Formula  Space group  Case  Method  Remark  Result
tetragonal Sr3Ca4Zn  P4/mmm  Ca_Sr× center (site 2 of 2), 32-atom cell, from the pure elements  r²SCAN+D3(BJ)-ATM  -  defect formation enthalpy ΔHf -0.03 eV
trigonal CsGaBiH  P3m1  -  MACE-MPA-0 (machine-learned potential)  -  formation energy -0.30 eV atom⁻¹
tetragonal Pt5Pd3(110) surface  P4/mmm  7.8 Å film  r²SCAN+rVV10  doubtful: it includes the strain energy of another functional's geometry  γ_surf 2.33 J m⁻²
orthorhombic HfTi5Ga6  Immm  -  DFT (r2SCAN)  -  lattice parameter a 3.995 Å; cell parameter along the b axis 7.952 Å; lattice parameter c 12.01 Å; ρ 7.278 g/cc; mean nearest-neighbor separation 2.779 Å; shortest interatomic contact 2.758 Å
InAlS2  Ima2  (010) surface, 4.5 Å film  hybrid DFT (HSE06)  -  calculated minimum direct energy gap 2.669 eV
Sc2BiSbTe6  Cm  neutral Te vacancy (site 4 of 6), 30-atom cell, from the pure elements  HSE06+D3(BJ)  doubtful: it includes the strain energy of another functional's geometry  defect formation enthalpy ΔHf 3.06 eV
monoclinic YInAl4N6  Cm  Sc_Al center (site 1 of 2), 1 in 12  r²SCAN+rVV10  -  substitution energy 0.07 eV
MgI2  P3m1  sheet, 2 layers  evGW0@r²SCAN  -  calculated band gap 6.13 eV